| compound | case | method | remark | largest change in C-H bond length on adsorption [Å] |
|---|---|---|---|---|
| MgCp2 adsorbed on bare C54-TiSi2(001) | coverage 0.64 per nm², intact | r²SCAN+rVV10 | partly dissociated, with a bond stretched by over 18%; the thin slab distorts; the surface is metastable, as it has a lower form | 0.015 |